DFT results

Compound & System & Functional & Remark & Result \\
\hline
amorphous multicomponent oxide with In, Ga and Zn cations in a mole ratio of 2:1:3 & O atom (neighbours Ga at 1.93 Å (which has 4 O), Zn at 2.02 Å (3 O), Zn at 2.13 Å (4 O), In at 2.14 Å (5 O); 2.79 Å from the defect) at an O vacancy holding one H (charge +1; as H on metal; the missing O was bonded to 1 In, 1 Ga and 2 Zn; nearest metals Ga at 1.8 Å, Zn at 2.0 Å, Zn at 2.4 Å, In at 2.6 Å and Zn at 3.5 Å) & HSE06 ΔSCF on r2SCAN geometries & not checked against measurements; a learned potential made the glass; without the cell's charged background, about 0.2 eV higher per unit of positive charge & E_B(O 1s) − ⟨E_B(O 1s, defect-free film)⟩ 0.77 eV \\
amorphous multicomponent oxide with In, Ga and Zn cations in a mole ratio of 5:1:3 & O atom (neighbours Zn at 1.86 Å (which has 3 O), Zn at 2.03 Å (5 O), In at 2.18 Å (6 O), In at 2.22 Å (6 O); 3.01 Å from the defect) at an O vacancy holding one H (charge +1; as H on metal; the missing O was bonded to 1 Ga and 2 Zn; nearest metals Ga at 1.9 Å, Zn at 2.0 Å, Zn at 2.3 Å, In at 3.0 Å and Ga at 3.4 Å) & LAK ΔSCF on r2SCAN geometries & not checked against measurements; a learned potential made the glass; without the cell's charged background, about 0.2 eV higher per unit of positive charge & E_B(O 1s) − ⟨E_B(O 1s, defect-free film)⟩ 0.30 eV \\
amorphous multicomponent oxide with In, Ga and Zn cations in a mole ratio of 2:3:1 & hydroxyl's O at interstitial H (charge +1) & LAK ΔSCF on r2SCAN geometries & a learned potential made the glass; without the cell's charged background, about 0.2 eV higher per unit of positive charge; some sites include a lasting rearrangement of the glass & mean O 1s core-level binding-energy shift over 8 sites (relative to the O mean in the defect-free film) 1.72 eV; O 1s core-level shift (CLS) from the mean O 1s BE of the defect-free film, minimum across 8 sites 1.18 eV; O 1s core-level shift (CLS) from the mean O 1s BE of the defect-free film, maximum across 8 sites 2.20 eV \\
all-amorphous HfO2-on-SiO2 stack & O atom (bonded to 1 Si at 1.61 Å and 1 Ti at 1.88 Å with an angle of 140°; bonded to the added Ti; 0.2 Å into the amorphous SiO2 from the interface) at Ti on Hf's site (charge -1; spin moment 1 μB; at the interface) in a stack & HSE06 ΔSCF & atoms' shifts narrowly missed their lab check; one small model of the interface; the mean of any spin-split line; includes a wider rearrangement of the stack; includes this model's interface dipole & ΔE_B(O 1s) referenced to the average line position inside the a-HfO2 layer without the defect 0.49 eV \\
α-cristobalite SiO2(101) with 4.9 single silanols per nm² & O atom (in C3H9HfO3; bonded to C and Hf; accepting an H bond from O; one of 3 alike) of the adsorbed product of the step O-H* + Hf(OMe)4 → O-Hf(OMe)3* + MeOH, coverage 0.61 per nm² & r2SCAN ΔSCF on r2SCAN+rVV10 geometries & not checked against measurements; the product may have lower forms & O 1s binding energy shift relative to O bonded to C and Hf in gas-phase Hf(OMe)4 0.31 eV; initial-state part of the O 1s shift (relative to O bonded to C and Hf in gaseous Hf(OMe)4) 0.98 eV; final-state (screening) part of the O 1s shift (relative to O bonded to C and Hf in gaseous Hf(OMe)4) -0.67 eV \\
orthorhombic Hf0.5Zr0.5O2 between TiN(111) electrodes with 5.6 more O per nm² & O atom (bonded to 1 Al at 2.14 Å, 2 Ti at 2.19 to 2.42 Å and 2 Hf at 2.20 to 2.32 Å; bonded to the added Al; 1.4 Å outside the electrode's outer plane that the polarization points towards) at Al on Ti's site (in the electrode's outer plane that the polarization points towards) in a stack & r2SCAN ΔSCF & atoms' shifts narrowly missed their lab check; one small model of the interface; the oxide has a head-to-head domain wall; the shift's zero is unsure by a few tenths of an eV & core-level O 1s binding-energy shift (relative to the mean line 3 to 5.5 Å from the metal in the orthorhombic Hf0.5Zr0.5O2 without the defect) 0.13 eV \\
TiN(001)/amorphous HfO2/TiN(001) with an excess of 5.2 O atoms nm⁻² & O atom (bonded to 2 Ti at 1.94 to 2.00 Å and 2 Hf at 2.54 to 2.56 Å; 1.9 Å into the amorphous HfO2 from the electrode's outer plane) in a stack & r2SCAN ΔSCF & atoms' shifts narrowly missed their lab check; one small model of the interface; the stack has a lower, rebuilt form; the shift's zero is unsure by a few tenths of an eV & core-level shift (CLS) of O 1s from its mean binding energy in amorphous HfO2 between 3 and 5.5 Å from the metal -0.64 eV \\
monoclinic-phase (001) ZrO2 on top of a-SiO2 & O atom (bonded to 1 Si at 1.60 Å and 1 Zr at 2.01 Å with an angle of 147°; 1.3 Å into the amorphous SiO2 from the interface) in a stack & HSE06 ΔSCF & atoms' shifts narrowly missed their lab check; one small model of the interface; includes this model's interface dipole & O 1s core-level shift relative to the mean binding energy inside the monoclinic ZrO2 0.08 eV \\
wurtzite ZnO & Na_Zn–F_O pair, charge 0, atom: O with 3 Zn at 1.91 to 1.92 Å and 1 Na at 2.16 Å, 2.2 Å from the defect & HSE06 ΔSCF on r2SCAN geometries & such values missed their lab check & O 1s BE shift vs. pristine crystal -0.75 eV \\
amorphous Al2O3 with 7.2 OH per nm² & O atom (in a molecule with no bond to the surface; bonded to C; accepting an H bond from O) of intact adsorbed CF3COOH, coverage 0.90 per nm² & HSE06 ΔSCF on r2SCAN+rVV10 geometries & not checked against measurements; one small patch, and a learned potential made the glass; the surface is metastable, as it has a lower form; at best metastable, as a reacted form is lower & O 1s core-level shift (CLS) from the line of O bound to C in gas-phase CF3COOH -1.78 eV \\
Al2O3-on-Al0.25Ga0.75N heterostructure with (0001) substrate orientation & O atom (bonded to 3 Al at 1.76 to 1.93 Å; 4.4 Å from the defect's centre; 1.4 Å into the amorphous Al2O3 from the interface at the N face (000-1) of Al0.25Ga0.75N) at an O vacancy (charge +2; 1.1 Å into the amorphous Al2O3 from the interface at the N face (000-1) of Al0.25Ga0.75N) in a stack & r2SCAN ΔSCF on HSE06 geometries & atoms' shifts narrowly missed their lab check; one small model of the interface; the glass has partly ordered; includes a wider rearrangement of the stack; not converged with the cell's size & O 1s binding energy shift with respect to the same atom without the defect 1.60 eV \\
am-InGaZnO4 with a surface OH concentration of 6.9 per nm² & O atom (bonded to H and C; accepting an H bond from O, donating an H bond to O) of intact adsorbed HCOOH, coverage 0.86 per nm² & HSE06 ΔSCF on r2SCAN+rVV10 geometries & not checked against measurements; one small patch, and a learned potential made the glass; the surface is metastable, as it has a lower form & O 1s binding energy shift relative to O bonded to H and C in gas-phase HCOOH -2.43 eV \\
Al2O3 on GaAs(001) with Ga termination & O atom (bonded to 3 Al at 1.73 to 1.87 Å; 6.2 Å into the amorphous Al2O3 from the interface) in a stack & HSE06 ΔSCF & atoms' shifts narrowly missed their lab check; one small model of the interface & O 1s core-level shift with respect to the mean binding energy in the a-Al2O3 interior 0.05 eV \\
bare CoSi2(111), ending in a Si-Co-Si trilayer & O atom (in OH; bonded to H, and to Si of the surface) of reacted HCOOH (split into OH (on Si) and CHO (on Co and Si)), coverage 0.91 per nm² & r2SCAN ΔSCF on r2SCAN+rVV10 geometries & not checked against measurements; other products may be lower & ΔBE(O 1s) vs. O bonded to H and C in HCOOH(g), bare-surface work function added -4.21 eV; initial-state part of the O 1s shift (relative to O bonded to H and C in gaseous HCOOH, after adding the adsorbate-free surface's work function) -0.76 eV; final-state (screening) part of the O 1s shift (relative to O bonded to H and C in gaseous HCOOH, after adding the adsorbate-free surface's work function) -3.45 eV \\
In-Ga-O in the amorphous phase (In:Ga at. ratio 3:1) & O atom (neighbours In at 2.07 Å (which has 6 O), In at 2.07 Å (5 O), In at 2.11 Å (6 O)), defect-free, quenched sample 4 & LAK ΔSCF on r2SCAN geometries & not checked against measurements; a learned potential made the glass & E_B(O 1s) − ⟨E_B(O 1s, defect-free film)⟩ -0.35 eV \\
all-amorphous ZrO2-on-Al2O3 stack & O atom (bonded to 1 Al at 1.85 Å and 2 Zr at 2.04 to 2.15 Å; 2.9 Å from the defect's centre; 1.7 Å into the amorphous ZrO2 from the interface) at an O vacancy (charge 0; 3.1 Å into the amorphous ZrO2 from the interface) in a stack & HSE06 ΔSCF & atoms' shifts narrowly missed their lab check; one small model of the interface; includes a wider rearrangement of the stack & O 1s binding energy shift with respect to the same atom without the defect 0.23 eV \\